At the r²SCAN+rVV10 level, a GaAs (100)/K2MgH4 (001) junction shows a work of separation of 0.649 J/m², a shortest distance across of 1.77 Å and an interface dipole of 3.18 eV.
At the r²SCAN+rVV10 level, an Ag (111)/MgI2 (0001) junction, fit 2 (remark: this method failed a lab check: work of separation) shows a work of separation of 0.346 J/m².
According to r²SCAN+rVV10, Fd-3m LuRh2(110) on F-43m DyNiSb(110) has a shortest distance across of 2.32 Å and an interface dipole of 0.586 eV.
According to r2SCAN, Sc3InO [P63/mmc] (remark: the magnetic order is undecided) has a largest atomic moment of 0.14 μB, a magnetisation of 0.06 T and a size of the spin polarisation at Fermi level of 4 %.
According to PBEsol with HSE06's edges, Ca4Tl3Sn [P4/mmm] (partner: GaN(10-10)) has a Schottky barrier for electrons against GaN(10−10) by PBEsol with HSE06's edges of 1.30 eV and a Schottky barrier for holes against GaN(10−10) by PBEsol with HSE06's edges of 1.90 eV.
According to r²SCAN+rVV10 with HSE06 band edges, an Al (100)/NiO (100) Schottky contact (remark: this method failed a lab check: a barrier's change between two metals on one substrate) has an electron barrier of 1.96 eV and a hole barrier of 2.67 eV.
At the r²SCAN+rVV10 with HSE06 band edges level, a Ho (0001)/AlN (0001)B Schottky contact, fit 2 (remark: this method failed a lab check: a barrier's change between two metals on one substrate; 4f levels left out) shows an electron barrier of 2.00 eV and a hole barrier of 3.64 eV.
According to r²SCAN+rVV10, Fm-3m Ag(100) on I-42m Cu2ZnSiTe4(001) has a shortest distance across of 2.65 Å and an interface dipole of 0.0592 eV.
At the r²SCAN+rVV10 level, a Co2FeAl (100)/CaZrO3 (010) junction, fit 2 (remark: this method failed a lab check: work of separation) shows a work of separation of 2.20 J/m².
At the r²SCAN+rVV10 with HSE06 band edges level, TiN (001) deposited on Al2O3 (0001) (corundum type) shows an electron barrier of 3.03 eV.
At the r²SCAN+rVV10 level, F-43m AlSb(110) on R-3m NaScO2(10-14) shows a work of separation of 0.513 J/m², a shortest distance across of 1.78 Å and an interface dipole of 1.59 eV.
According to HSE06 with r²SCAN's spin-orbit shift, HfS2 on Mo0.25W0.75Se2 has a computed lower sheet's gap of 1.74 eV and a computed upper sheet's gap of 2.01 eV.
At the r²SCAN+rVV10 level, an InTe (100)/rhombohedral Al2O3 (01-12) junction (remark: this method failed a lab check: work of separation) shows a work of separation of 0.494 J/m².
According to r²SCAN+rVV10 with HSE06 band edges, Ge (110) on RbLaO2 (10-14) has a valence offset (film less substrate) of 1.91 eV and a conduction offset (film less substrate) of -2.17 eV.
According to r²SCAN+rVV10, Mo(110) on CaTiO3(100) (orthorhombic perovskite structure) has a spacing of 1.45 Å.
According to r²SCAN+rVV10, Fm-3m Cu(100) on Pnnm CuSe2(010) has a work of separation of 1.62 J/m², a shortest distance across of 2.37 Å and a contact potential of -0.643 eV.
At the r2SCAN level, amorphous HfSiO4 with an Y3Be metal gate (remark: a learned potential made the glass) shows a work function of the parted electrode of 2.91 eV.
At the r²SCAN+rVV10 level, a TiN (100)/hexagonal Co (0001) junction shows a work of separation of 2.43 J/m², a shortest distance across of 2.04 Å and a contact potential of -2.23 eV.
At the r²SCAN+rVV10 level, a Nb5Si3 (100)/MgS (100) junction shows a shortest distance across of 2.43 Å and an interface dipole of 0.482 eV.
At the r2SCAN level, SrGa12O19 (strontium hexagallate) [P63/mmc] shows a bulk modulus of 197 GPa.
According to r²SCAN+rVV10 with HSE06 band edges, K2SiF6 (111) on Ba3P2O8 (0001) has a valence offset (film less substrate) of -3.54 eV and a conduction offset (film less substrate) of -0.397 eV.
At the r²SCAN+rVV10 level, a SrF2 (110)/Ba3As2O8 (01-12) junction shows a work of separation of 0.965 J/m², a shortest distance across of 2.37 Å and an interface dipole of -0.550 eV.
According to r²SCAN+rVV10, Sc6GaBi [P4/mmm] has a shear modulus of 40 GPa and a Young's modulus of 100 GPa.
According to r²SCAN+rVV10 with HSE06 band edges, SnO2 (100) on Ta2O5 (110), fit 2 has a valence offset (film less substrate) of -1.08 eV and a conduction offset (film less substrate) of -2.92 eV.
According to r2SCAN, CdIn3GeN5 [P21] has a computed band gap of 0.4 eV.
According to r²SCAN+rVV10 with HSE06 band edges, GaSb (111)A on AgYTe2 (101) has a valence offset (film less substrate) of 0.558 eV and a conduction offset (film less substrate) of -0.264 eV.
At the r²SCAN+rVV10 with HSE06 band edges level, an Au (100)/BaWO4 (001) Schottky contact (remark: this method failed a lab check: a barrier's change between two metals on one substrate) shows an electron barrier of 2.54 eV and a hole barrier of 3.67 eV.
According to r²SCAN+rVV10, Fm-3m PbSe(111) on R-3m Bi2Te2S(0001) has a work of separation of 0.297 J/m², a shortest distance across of 3.60 Å and an interface dipole of -0.135 eV.
At the PBEsol level, Ta2Fe [I4/mcm] shows a volume of 15 Å³/atom.
Experimentally, Pt2Si on Si has a Schottky barrier for electrons of 0.78 eV (n-type). According to r²SCAN with HSE06 band edges, Pt2Si on Si (001) has an electron barrier of 0.571 eV and a hole barrier of 0.548 eV.
At the r²SCAN+rVV10 level, a Zr2InN (0001)/SrSnO3 (010) junction, fit 2 shows a shortest distance across of 2.08 Å and an interface dipole of 1.23 eV.
According to r²SCAN+rVV10, a MgI2 (01-11)/IrP3 (100) junction has a work of separation of 0.315 J/m², a shortest distance across of 2.63 Å and an interface dipole of -0.385 eV.